DFT results

Within r²SCAN, Hf2AlSi2 (hafnium aluminum silicide) (space group #71) is found to have a density of 8.81 g/cm^3, an energy above the convex hull of competing phases of 15 meV atom⁻¹, a cohesive energy of the solid of 5.80 eV per atom and a total DOS at the Fermi energy of 0.39 per eV per atom.

Within r²SCAN, Nb2InB (space group P63/mmc) is found to have a density of 7.83 g/cm^3, an energy above the convex hull of competing phases of 19 meV atom⁻¹, a cohesive energy of the solid of 5.84 eV per atom and a total DOS at the Fermi energy of 0.25 per eV per atom.

AgHg2AlTe4 (space group I-42m) was studied in r²SCAN, where its density equals 6.57 g/cm^3, its energy above the convex hull of competing phases equals 3 meV atom⁻¹ and its cohesive energy of the solid equals 2.37 eV per atom.

SmCu4Ag intermetallic (space group #216) was studied in r²SCAN, where its density equals 9.36 g/cm^3, its energy above the convex hull of competing phases equals -25 meV atom⁻¹ and its total DOS at the Fermi energy equals 0.48 per eV per atom.

Within r²SCAN, CdZn2Te3 (cadmium zinc telluride) (space group #9) is found to have a density of 5.66 g/cm^3, an energy above the convex hull of competing phases of 6 meV atom⁻¹ and a cohesive energy of the solid of 2.36 eV per atom.

Within r²SCAN, Sr2Ta2O7 (space group Fd-3m) is found to have a density of 7.16 g/cm^3, an energy above the convex hull of competing phases of 56 meV atom⁻¹ and a cohesive energy of the solid of 6.85 eV per atom.

Within r²SCAN, cesium auride oxide (space group #194) is found to have a density of 5.38 g/cm^3, an energy above the convex hull of competing phases of -21 meV atom⁻¹ and a cohesive energy of the solid of 2.51 eV per atom.

Within PBEsol, Y3Co2Ge3 (space group Cmcm) is found to have a density of 6.81 g/cm^3, an energy above the convex hull of competing phases of -1 meV atom⁻¹ and a total DOS at the Fermi energy of 0.64 per eV per atom.

Hf3SiO (space group #63) was studied in r²SCAN, where its density equals 12.17 g/cm^3, its energy above the convex hull of competing phases equals 100 meV atom⁻¹, its cohesive energy of the solid equals 6.84 eV per atom and its total DOS at the Fermi energy equals 0.25 per eV per atom.

ScHf3N4 (scandium hafnium nitride) (space group #221) was studied in r²SCAN, where its density equals 11.52 g/cm^3, its energy above the convex hull of competing phases equals 7 meV atom⁻¹, its cohesive energy of the solid equals 7.34 eV per atom and its total DOS at the Fermi energy equals 0.25 per eV per atom.

In experiments on AlB2 (P6/mmm), the density is 3.19 g/cm³ (hexagonal, X-ray). aluminum diboride (space group #191) was studied in r²SCAN, where its density equals 3.19 g/cm^3, its energy above the convex hull of competing phases equals 18 meV atom⁻¹, its cohesive energy of the solid equals 5.36 eV per atom and its total DOS at the Fermi energy equals 0.12 per eV per atom.

mercury(II) molybdate (space group #13) was studied in r²SCAN, where its density equals 7.66 g/cm^3 and its cohesive energy of the solid equals 4.45 eV per atom.

Within rev-vdW-DF2, Pt7Sb (space group Fm-3m) is found to have a density of 19.21 g/cm^3, an energy above the convex hull of competing phases of 17 meV atom⁻¹ and a total DOS at the Fermi energy of 1.27 per eV per atom.

TlDyCl4 (thallium dysprosium chloride) (space group #15) was studied in r2SCAN+rVV10, where its density equals 4.39 g/cm^3 and its energy above the convex hull of competing phases equals 69 meV atom⁻¹.

Within r²SCAN, TaV2C (tantalum vanadium carbide) (space group #129) is found to have a density of 9.72 g/cm^3, an energy above the convex hull of competing phases of 73 meV atom⁻¹, a cohesive energy of the solid of 6.65 eV per atom and a total DOS at the Fermi energy of 0.56 per eV per atom.

Within r2SCAN+U, NaV2O4 (space group Pmmn) is found to have a density of 3.76 g/cm^3 and an energy above the convex hull of competing phases of 35 meV atom⁻¹.

Measurements on Sc2W3O12 (Pbcn) find a density of 4.49 g/cm³. Within r²SCAN, Sc2W3O12 (space group Pbcn) is found to have a density of 4.43 g/cm^3, an energy above the convex hull of competing phases of -8 meV atom⁻¹ and a cohesive energy of the solid of 6.68 eV per atom.

Ho3SiS2 (space group Immm) was studied in r²SCAN, where its density equals 7.39 g/cm^3, its energy above the convex hull of competing phases equals -4 meV atom⁻¹ and its total DOS at the Fermi energy equals 0.25 per eV per atom.

Within r²SCAN, Sc4IrIn3 intermetallic (space group #229) is found to have a density of 7.26 g/cm^3, an energy above the convex hull of competing phases of 90 meV atom⁻¹ and a total DOS at the Fermi energy of 0.19 per eV per atom.

Mn5Co6Si (manganese cobalt silicide) (space group #71) was studied in r²SCAN, where its density equals 8.06 g/cm^3, its energy above the convex hull of competing phases equals 49 meV atom⁻¹, its cohesive energy of the solid equals 4.34 eV per atom and its total DOS at the Fermi energy equals 0.49 per eV per atom.

Within LDA, Ni8Ru intermetallic (space group #139) is found to have a density of 10.11 g/cm^3, an energy above the convex hull of competing phases of 53 meV atom⁻¹ and a total DOS at the Fermi energy of 1.65 per eV per atom.

Hf4BN2 (space group #63) was studied in r²SCAN, where its density equals 13.14 g/cm^3, its energy above the convex hull of competing phases equals 57 meV atom⁻¹, its cohesive energy of the solid equals 7.22 eV per atom and its total DOS at the Fermi energy equals 0.28 per eV per atom.

Within r2SCAN+U, Mn2TaSe6 (manganese tantalum selenide) (space group #12) is found to have a density of 6.07 g/cm^3, an energy above the convex hull of competing phases of 98 meV atom⁻¹ and a total DOS at the Fermi energy of 0.31 per eV per atom.

Within optB86b-vdW, BaMg2Si2 (barium magnesium silicide) (space group #139) is found to have a density of 3.41 g/cm^3, an energy above the convex hull of competing phases of -12 meV atom⁻¹ and a total DOS at the Fermi energy of 0.23 per eV per atom.

Within r²SCAN, Rb3DyV2O8 (space group P-3m1) is found to have a density of 4.41 g/cm^3 and an energy above the convex hull of competing phases of -29 meV atom⁻¹.

Re2N (rhenium nitride) (space group #194) was studied in PBEsol, where its density equals 18.95 g/cm^3, its energy above the convex hull of competing phases equals 29 meV atom⁻¹ and its total DOS at the Fermi energy equals 0.37 per eV per atom.

Zr3WN6 (space group Ia-3) was studied in r2SCAN+rVV10, where its density equals 7.25 g/cm^3, its energy above the convex hull of competing phases equals 28 meV atom⁻¹ and its cohesive energy of the solid equals 6.96 eV per atom.

Sc2TeS2 (space group #71) was studied in r²SCAN, where its density equals 3.71 g/cm^3, its energy above the convex hull of competing phases equals 20 meV atom⁻¹ and its cohesive energy of the solid equals 5.17 eV per atom.

Ca2Ti3O8 (calcium titanium oxide) (space group #12) was studied in r²SCAN, where its density equals 3.66 g/cm^3, its energy above the convex hull of competing phases equals 9 meV atom⁻¹ and its cohesive energy of the solid equals 6.56 eV per atom.

Within r2SCAN+rVV10, Ba5In4Sb6 (barium indium antimonide) (space group #59) is found to have a density of 5.67 g/cm^3, an energy above the convex hull of competing phases of -21 meV atom⁻¹ and a cohesive energy of the solid of 3.52 eV per atom.

MnFe2B4 (manganese iron boride) (space group #71) was studied in r²SCAN, where its density equals 6.28 g/cm^3, its energy above the convex hull of competing phases equals 31 meV atom⁻¹, its cohesive energy of the solid equals 5.61 eV per atom and its total DOS at the Fermi energy equals 0.26 per eV per atom.

Within r²SCAN, Ti3N2 (titanium nitride) (space group #12) is found to have a density of 5.06 g/cm^3, a cohesive energy of the solid of 6.39 eV per atom and a total DOS at the Fermi energy of 0.396 per eV per atom.